First-principles data

- SrPbZrHfO6 in I-4: PBEsol (remark: doubtful: the cell and its end members may not have kept one structure) formation energy referenced to the I4/m phases of Sr2ZrHfO6 and Pb2ZrHfO6 -1.299 meV per atom
- GaSe, Ga_Se^× in a sheet, 36-site supercell, μ_Ga at the Ga-rich limit: PBEsol ΔEf 2.00 eV
- Y2TaNbO8 in P2: SevenNet-0+D3(BJ) (machine-learned potential) bulk modulus 143 GPa
- (010)-oriented PtPdSi2 surface in Pmc2_1, 18.2 Å thick film: vdW-DF-cx electron work function 4.78 eV